According to GFN1-xTB (tight binding), karrooite (magnesium dititanate) (+3.6% shear deformation between [010] and [100]) has a computed band gap of 1.81 eV. In experiments on unstrained MgTi2O5 (pseudobrookite, Cmcm), the band gap is 3.4 eV.

At the PBEsol level, InGaP2 [P3m1] shows a computed band gap of 0.65 eV. Experiment gives InGaP2 (phase not stated) a band gap of 1.83 eV (p-type).

According to HSE06, LiScTaCoCu2Al3 [Pm] (+0.8% (001) biaxial strain) has a computed band gap of 0.00 eV.

According to HSE06, SrZrO3 (strontium zirconium trioxide) [Pnma] (+1% (100) biaxial strain) has a computed band gap of 5.24 eV.

At the DD-r2SCANH level, CsAlAsH [P3m1] shows a computed band gap of 3.22 eV.

According to r2SCAN, rhombohedral BaBiO3 [R-3] (-2% uniaxial strain along [0001]) has a computed band gap of 0.38 eV.

According to r2SCAN, Ca2ScAgS4 [P2/m] (uniaxial strain ε = +2.4% along [100]) has a computed band gap of 0.74 eV.

At the HSEsol+SOC level, NbTa4PtAl2 [Pm] (on the lattice of NbMo4PtAl2) shows a computed band gap of 0.00 eV.

According to DD-r2SCANH, monoclinic disilver carbonate has a computed band gap of 2.85 eV. As measured, it has a band gap of 2.5 eV (monoclinic).

At the HSE03 level, VWS2Se2 [P-3m1] shows a computed band gap of 0.00 eV.

According to revPBE0, SiGeSb2Se6 [R-3] (100% unlike-species pairs, R-3 ordering) has a computed band gap of 1.65 eV.

At the HSE06 level, Ce2Ir3PdSi4 [P-4m2] (at 7.5 GPa) shows a computed band gap of 0.00 eV.

At the HSE06 level, Ti2AlCN2 [I4mm] (at p = 8 GPa) shows a computed band gap of 0.00 eV.

At the PBEsol level, Pd6S [R-3m] shows a computed band gap of 0.00 eV.

At the HSE06 level, Al5Sb3Se3 [Pmm2] shows a computed band gap of 1.44 eV.

According to HSE06, YRu2AsP [I4mm] has a computed band gap of 0.00 eV.